Computed values

HSE06 gives BiDyBa₂O₆ (R3̄) a heat of formation of -2.47 eV/atom.
r2SCAN+rVV10 predicts that L12 ZrIr3 (Pm-3m) has a heat of formation of -0.80 eV/atom.
r2SCAN gives Sc3Si5 (Fdd2) a heat of formation of -0.62 eV/atom. Experimentally, Sc3Si5 (AlB2 type, P6/mmm) has a formation enthalpy of -569 kJ/mol (298 K).
HSE06 gives MgSi10C10 (R3m) a heat of formation of -0.24 eV/atom.
r2SCAN+U gives Fe4O5 (P21) a heat of formation of -1.55 eV/atom.
r2SCAN+rVV10 gives AlNOF₄ (P4bm) a heat of formation of -2.45 eV/atom.
r2SCAN+rVV10 gives Hg₃BaPo₄ (I4̄2m) a heat of formation of -0.42 eV/atom.
r2SCAN gives SnCa₃S₄ (Pm3̄m) a heat of formation of -1.95 eV/atom.
r2SCAN gives magnesium peroxide (I4/mcm) a heat of formation of -1.65 eV/atom. In the lab, MgO2 (Pa-3) shows a formation enthalpy of -148.9 kcal/mol (298 K).
r2SCAN predicts that HgMgAs₈ (C222₁) has a heat of formation of -0.11 eV/atom.
HSE06 gives Hf2ZrN4 (R-3m) a heat of formation of -1.65 eV/atom.
r2SCAN predicts that Mn₂ZnN₃ (Immm) has a heat of formation of -0.33 eV/atom.
r2SCAN gives WErB₄ (Cmmm) a heat of formation of -0.66 eV/atom.
r2SCAN+U gives FeCuSm₂O₆ (P2₁/c) a heat of formation of -2.56 eV/atom.
r2SCAN predicts that NiVB (Pnma) has a heat of formation of -0.58 eV/atom.
r2SCAN+rVV10 gives HgPt3S4 (P21/c) a heat of formation of -0.43 eV/atom.
r2SCAN predicts that dichromium carbide (Pnnm) has a heat of formation of 0.01 eV/atom.
r2SCAN+U predicts that AlMnCdF₇ (P2₁/m) has a heat of formation of -3.15 eV/atom.
r2SCAN+rVV10 predicts that Al5Se8 (R-3m) has a heat of formation of -0.85 eV/atom.
r2SCAN+U gives Rb2Ni2Cr3O12 (P213) a heat of formation of -1.77 eV/atom.
rev-vdW-DF2 predicts that Ta₃CsTe₃ (P6₃/m) has a heat of formation of -0.39 eV/atom.
PBEsol predicts that Ta₂SrNaO₆ (R3̄) has a heat of formation of -2.86 eV/atom.
r2SCAN gives AlN (R-3c) a heat of formation of -1.03 eV/atom. As measured, AlN (P63mc) has a formation enthalpy of -318 kJ/mol, or -1.648 eV/atom (298.15 K).
r2SCAN+rVV10 predicts that BiSiTe3 (R-3) has a heat of formation of -0.22 eV/atom.
r2SCAN+rVV10 gives BiPtSr (P6̄m2) a heat of formation of -0.83 eV/atom.
r2SCAN+rVV10 predicts that AlGaAuAgTe₄ (I4̄) has a heat of formation of -0.30 eV/atom.
r2SCAN gives AlMg₂B₄O (R3̄m) a heat of formation of -0.87 eV/atom.
r2SCAN predicts that Sn₂InNaSb₄ (I4̄) has a heat of formation of -0.09 eV/atom.
r2SCAN gives gallium monoxide (I4/mmm) a heat of formation of -1.67 eV/atom.
r2SCAN+rVV10 predicts that MgGe₃Te₄ (R3̄m) has a heat of formation of -0.24 eV/atom.
r2SCAN+rVV10 gives PbSi₂Se₂ (P3̄m1) a heat of formation of -0.26 eV/atom.
r2SCAN+rVV10 gives InSbSe (Pm) a heat of formation of -0.41 eV/atom.